Within DFT (PBEsol), LaLuO3 (Pnma, #62) (+2% uniaxial strain parallel to [100]) is found to have an atomic volume of 14 Å^3/atom.

ordered ZnS0.6Te0.4 (C2, #5) (-1.5% uniaxial strain parallel to [010]) was studied in Stillinger-Weber (force field), where its atomic volume equals 23 Å^3/atom.

Within DFT (r2SCAN), Mg3PtGa3Ge2 (P-62m) is found to have an atomic volume of 18 Å^3/atom.

Within HISS, NiAu3In2 (P-3m1, #164) is found to have an atomic volume of 17 Å^3/atom.

Within DFT (r2SCAN), BeSnPAs (I212121) is found to have an atomic volume of 21 Å^3/atom.

Within DFT (PBEsol), CsKAgSb (P21/m, #11) (-3.6% isotropic strain within the (001) plane) is found to have an atomic volume of 36 Å^3/atom.

Within DFT (PBEsol), MgSc3Fe2 (P4/mmm, #123) is found to have an atomic volume of 17 Å^3/atom.

Fe4ZnGa3Al4 (Imm2, #44) was studied in DFT (PBEsol), where its atomic volume equals 12 Å^3/atom.

Within DFT (PBEsol), LaSc2In2Ga (I4/mmm, #139) is found to have an atomic volume of 23 Å^3/atom.

Within r2SCAN+rVV10, CuAg3In2 (P1, #1) is found to have an atomic volume of 18 Å^3/atom.

WMo2 (P-1, #2) (+3% isotropic strain within the (010) plane) was studied in DFT (r2SCAN), where its atomic volume equals 16 Å^3/atom.

Within MACE-MPA-0 (machine-learned potential), ordered Ga0.25Al0.75As0.25Sb0.75 (P3m1, #156) is found to have an atomic volume of 28 Å^3/atom.